Computed values

crystal	system	method	remark	result
clean (110) facet of Mo	reaction [C4H9S]* + Si(OH)(OtBu)3 → OH* + [C4H9S]Si(OtBu)3 (Si(OH)(OtBu)3 = tris(tert-butoxy)(hydroxy)silane) at a full inhibitor layer of butanethiol (bound by BuSH → C4H9S* + ½ H2; 5.9 per nm²), less one molecule per cell,, 1.54 nm² cell	optB88-vdW//r2SCAN+rVV10	not checked against measurements; a surface atom is drawn up, over an unknown barrier; from a constrained structure, not a true saddle	E_TS relative to the separated reactants 6.54 eV; activation energy E_a referenced to the adsorbed state 7.58 eV
chlorinated monoclinic HfO2(-111), with 2.3 terminal Cl and 6.9 bridging Cl per nm²	reaction Cl* + Hf(NEtMe)4 → NEtMe* + HfCl(NEtMe)3 (Hf(NEtMe)4 = tetrakis(ethylmethylamido)hafnium), 1.31 nm² cell, gas at 10 Pa	transition-state theory on HSE06-D3(BJ)//r2SCAN+rVV10	r2SCAN+rVV10 missed its lab check on sticking probabilities; includes the strain of a crowded layer	E_a(from adsorbed state, 250 °C) in the Arrhenius rate law 1.71 eV; log10[k(250 °C)/s⁻¹] for the adsorbed precursor state reacting -7.0; log10 of the back-reaction rate constant in s⁻¹ at 250 °C -5.5; log10 γ (γ = reaction probability per collision) at 250 °C -17.5
bare TiN(100)	reaction [C4H9S]* + MoO2Cl2 → Cl* + [C4H9S]MoO2Cl at a full inhibitor layer of butanethiol (bound by BuSH → C4H9S* + ½ H2; 5.6 per nm²), 1.78 nm² cell, gas at 10 Pa	transition-state theory on optB88-vdW//r2SCAN+rVV10	not checked against measurements; from a constrained structure, not a true saddle; other bonds change too; the reference layer relaxed to a lower form; the top may be a constrained point on the way into the layer; with estimated vibrations	log10 of the site-normalised net rate (s⁻¹) at 250 °C, parallel reactions not considered -11.8; log10 of the site-normalised net rate (s⁻¹) at 400 °C, parallel reactions not considered -9.3; log10 of the site-normalised net rate (s⁻¹) at 550 °C, parallel reactions not considered -7.6
clean (0001) facet of Ru	reaction [C4H10O3Si]H* + Hf(NMe2)4 → [C4H10O3Si]Hf(NMe2)3* + HNMe2 (Hf(NMe2)4 = tetrakis(dimethylamido)hafnium) at a full inhibitor layer of butyltrihydroxysilane (bound by Si(nBu)(OH)3 → SiC4H11O3* + ½ H2; 5.1 per nm²), less one molecule per cell,, 1.57 nm² cell, gas at 10 Pa	transition-state theory on r2SCAN+rVV10	not checked against measurements; a product has no bond to the surface, and might desorb; the reference layer relaxed to a lower form; with estimated vibrations	log10 of the back-reaction rate constant in s⁻¹ at 250 °C 3.2
methyl-terminated amorphous SiO2 with residual OH (2.8 Si-CH3 and 1.4 OH per nm²), a model of SiOCH	reaction O-H* + Cu(dmap)2 → O-Cu(dmap)* + Hdmap (Cu(dmap)2 = bis(1-dimethylamino-2-propoxo)copper), 1.45 nm² cell	r2SCAN+rVV10	this method missed its lab check on barriers; one patch of a glass that a learned potential made; the slab may have a lower form	activation energy E_a referenced to the adsorbed state 0.40 eV; E_TS relative to the separated reactants -0.99 eV
clean (111) facet of Cu	reaction CCTBA → Co2(CO)5(C6H10)* + CO* (CCTBA = dicobalt hexacarbonyl tert-butylacetylene) at a full inhibitor layer of aniline (bound by aniline → C6H6N* + ½ H2; 5.4 per nm²), less one molecule per cell,, 1.48 nm² cell, gas at 10 Pa	transition-state theory on optB88-vdW//r2SCAN+rVV10	not checked against measurements; a higher saddle may lie on the way; a surface atom is drawn up, over an unknown barrier; an unconfirmed saddle; with estimated vibrations	E_a(from adsorbed state, 250 °C) in the Arrhenius rate law 2.91 eV; log10[k(250 °C)/s⁻¹] for the adsorbed precursor state reacting -13.4; lg(r_f / s⁻¹) per site, reverse reaction excluded, T = 250 °C -19.1
clean (110) facet of W	reaction TaCl5 → TaCl4* + Cl* at a full inhibitor layer of aniline (bound by aniline → C6H6N* + ½ H2; 2.7 per nm²), 1.48 nm² cell, gas at 10 Pa	transition-state theory on rev-vdW-DF2//r2SCAN+rVV10	not checked against measurements; an unconfirmed saddle; with estimated vibrations	log10[k(400 °C)/s⁻¹] for the adsorbed precursor state reacting 12.3
a-Al2O3 with an OH site density of 7.2 sites/nm²	reaction O-H* + MoO2Cl2 → O-MoO2Cl* + HCl at a full inhibitor layer of pinacolborane (bound by HBpin + H* → BC6H12O2* + H2; 2.7 per nm²), 1.11 nm² cell	ωB97M-V//r2SCAN+rVV10	not checked against measurements; from a constrained structure, not a true saddle; one patch of a glass that a learned potential made; the slab has a lower form	E_TS relative to the separated reactants 0.40 eV; activation energy E_a referenced to the adsorbed state 1.06 eV
Si(100)-2×1 fully covered by H–Si–Si–NH2 dimers with the same orientation along the row	methoxo(methyl)bis(methylcyclopentadienyl)hafnium adsorbed, 1.18 nm² cell	rev-vdW-DF2//r2SCAN+rVV10	not checked against measurements; crowded by its periodic images	adsorption energy of the intact molecule, negative when bound -0.76 eV
amorphous WO3 slab with a surface OH density of 4.1 per nm², modeling the native oxide on tungsten	H2 adsorbed on a full inhibitor layer of trimethoxy(propyl)silane (bound by Si(nPr)(OMe)3 + H* → SiC5H13O2* + CH4O; 2.0 per nm²), 1.46 nm² cell	transition-state theory on ωB97M-V//r2SCAN+rVV10	r2SCAN+rVV10 missed its lab check on layers' densities and losses; one patch of a glass that a learned potential made	log10 of the molecular desorption rate constant in s⁻¹ at 150 °C 12.7; log10 of the molecular desorption rate constant in s⁻¹ at 250 °C 12.7; log10 of the molecular desorption rate constant in s⁻¹ at 350 °C 12.7; log10 of the molecular desorption rate constant in s⁻¹ at 450 °C 12.6
clean (0001) facet of Co	reaction RuCp2 → C10H9Ru* + H* (by C-H scission; RuCp2 = bis(cyclopentadienyl)ruthenium), 0.84 nm² cell, gas at 10 Pa	transition-state theory on rev-vdW-DF2//r2SCAN+rVV10	this method missed its lab check on sticking probabilities; a higher saddle may lie on the way; crowded by its periodic images; the adsorbed molecule has a nearly broken bond; with estimated vibrations	E_a(from adsorbed state, 250 °C) in the Arrhenius rate law 0.53 eV; log10[k(250 °C)/s⁻¹] for the adsorbed precursor state reacting 6.5